Computed values

When Y3SnN (space group P63/mmc) is calculated with r2SCAN, the bulk modulus B is 73 GPa. We ran r2SCAN on alpha-sodium molybdate and found that its bulk modulus B is 60 GPa. When KSbTe2 (space group R-3m) is calculated with r2SCAN+rVV10, the bulk modulus B is 31 GPa. When Mg5In4Ga4Se17 (space group I-4) is calculated with r2SCAN+rVV10, the bulk modulus B is 36 GPa. When AgCdBeAlS4 (space group Pc) is calculated with r2SCAN+rVV10, the bulk modulus B is 76 GPa. We ran r2SCAN on La2CuSiI (space group P63/mmc) and found that its bulk modulus B is 53 GPa. When Cd2InO2(BO3) (space group Pbam) is calculated with r2SCAN, the bulk modulus B is 145 GPa. We ran r2SCAN+U on Ni13MnO14 (space group P-1) and found that its bulk modulus B is 208 GPa. We ran r2SCAN on Ba4Sc2Zr2O11 (space group P4/mmm) and found that its bulk modulus B is 135 GPa. We ran r2SCAN on Ca2Zn2ThSi3O12 (space group I41/acd) and found that its bulk modulus B is 156 GPa. We ran r2SCAN on Pt8PTe7 (space group Cm) and found that its bulk modulus B is 48 GPa. We ran PBEsol on Ca20PbHgSn6As6Se18 (space group P-31m) and found that its bulk modulus B is 36 GPa.